crystal  space group  system  functional  remark  result
interstitial molecular O2 in amorphous gallium zinc oxide (Ga:Zn = 1:5)  -  E_F at the CBM, relative to O2 gas  HISS  a learned potential made the glass; not checked against measurements, and a related check on crystals missed; without dispersion  standard deviation of the defect formation energy over void-adjacent sites (q = 0) 0.35 eV; standard deviation of the defect formation energy over void-adjacent sites (q = -1) 0.40 eV; standard deviation of the defect formation energy over void-adjacent sites (q = -2) 0.37 eV
Ru(0001)-(2×2) with 0.25 ML of O in hcp sites  -  I atom (in ITi; bonded to Ti) of reacted TiI4 (split into ITi (on O and Ru) and 3 × I (on Ru)), surface concentration Γ = 0.99 nm⁻²  r²SCAN ΔSCF on r²SCAN+rVV10 geometries  its lab check passed, but had no case like this; other products may be lower  E_B(I 3d5/2) (E_F = 0, calibrated to one experimental line) 619.00 eV
V3B2  P4/mbm, #127  -  r²SCAN+rVV10//rev-vdW-DF2  not checked against measurements  free energy of formation at 200 °C from harmonic phonons -0.777 eV atom⁻¹; free energy of formation at 300 °C from harmonic phonons -0.770 eV atom⁻¹; free energy of formation at 400 °C from harmonic phonons -0.762 eV atom⁻¹
non-crystalline AlN  -  one H2 molecule, at the TS in the bottleneck ring (3 Al, 3 N) of one supercell, centered 1.78 Å from the nearest atom of the undistorted network, nearest contact 1.76 Å (H–Al)  r²SCAN+rVV10  a learned potential made the glass; for the intact gas, which may also react with the glass  ω_harm of the guest (highest mode, fixed host) 4000 cm^-1; harmonic vibrational frequency of the guest's 2nd highest mode with the glass atoms frozen 1580 cm^-1; 3rd highest harmonic vibrational wavenumber of the guest in the rigid glass 1280 cm^-1; harmonic vibrational frequency of the guest's 4th highest mode with the glass atoms frozen 740 cm^-1; harmonic vibrational frequency of the guest's 5th highest mode with the glass atoms frozen 600 cm^-1
the gas-phase dissociative electron attachment e⁻ + AsH2(vinyl) → AsH(vinyl)⁻ + H  -  -  CCSD(T)//ωB97X-D3(BJ)  not checked against measurements  thermodynamic energy threshold E_thr at 0 K 1.69 eV
reaction GeH3(SH)(g) + e⁻ → GeH3(g) + SH⁻(g)  -  -  B2GP-PLYP-D3(BJ)//ωB97X-D3(BJ)  not checked against measurements  thermodynamic energy threshold E_thr at 0 K 1.10 eV
aqueous reaction H2O + H16GeSi9 (SMILES [SiH2]1[SiH]2[SiH2][SiH]3[SiH2][SiH]1[SiH2][GeH]([SiH2]2)[SiH2]3) → H18GeOSi9 (SMILES [OH][GeH]1[SiH2][SiH]2[SiH2][SiH]([SiH3])[SiH2][SiH]([SiH2]2)[SiH2]1)  -  undissociated solutes at 1 mol L⁻¹ in pure water, no explicit solvent molecules  LC-ωPBE-D3(BJ)/SMD//B3LYP-D4  checked against only a few measurements  ΔG at 25 °C 52.6 kJ mol⁻¹
diamond cubic Si  -  interstitial nitrogen adjacent to interstitial nitrogen, charge 0, C2h symmetry, local vibrational mode: the 3rd highest of 8, shared by the defect's N and N  DFT (r2SCAN)  -  harmonic vibrational wavenumber 774 cm^-1; harmonic mode frequency ω (64-site supercell, Brillouin zone sampled at one point) 775 cm^-1; harmonic vibrational wavenumber after double ¹⁴N → ¹⁵N substitution of the defect's two N atoms 757 cm^-1
the gas-phase dissociation ReO2H → ReO2 + H  -  -  ωB97M-V//ωB97X-D3(BJ)  not checked against measurements; a ground state's spin is unsure  dissociation energy at 0 K 3.33 eV
zinc blende AlAs  F-43m, #216  antimony on the aluminum site, charge state q = 0  hybrid DFT (HSE06)  from a small supercell, whose images affect the defect strongly; the force constants are rough  longitudinal force constant Φ_L(Sb–As) for the 4 As atoms nearest to Sb 4.6 eV/Å²
clean TiN(100) vs. a-SiO2 with 4.1 OH/nm²  -  initial uptake of MoO2Br2 after the inhibitor acetylacetone (enol) (100 Pa; a full layer wherever it stays), partial pressure of the precursor: 10 Pa  transition-state theory on r²SCAN+rVV10 (no better than guessing on published processes)  this method missed its lab check on sticking probabilities; first steps on ideal surfaces, not a film's selectivity; one patch of a glass that a learned potential made; the limits are for a further step that takes 1 s or no time; the slab has a lower form; this approach missed its lab check on selectivity; uptake on TiN(100) is rough  lower limit of the base-10 logarithm of the rate of uptake on TiN(100) relative to that on SiO2 at 250 °C -9.1; lower limit of the base-10 logarithm of the rate of uptake on TiN(100) relative to that on SiO2 at 400 °C -10.0; lower limit of the base-10 logarithm of the rate of uptake on TiN(100) relative to that on SiO2 at 550 °C -10.5; upper estimate of the log10 relative uptake rate, TiN (100) versus SiO2, at 250 °C 0.1; upper estimate of the log10 relative uptake rate, TiN (100) versus SiO2, at 400 °C -0.1; upper estimate of the log10 relative uptake rate, TiN (100) versus SiO2, at 550 °C -0.3
Bi single atom + V_Se(top) + V_Se(bottom), same column, in free-standing 1H-MoSe2 monolayer  -  -  HSE06+rVV10 on r²SCAN+rVV10 geometries  not checked against measurements  out-of-plane migration barrier through the layer from the landing site 2.03 eV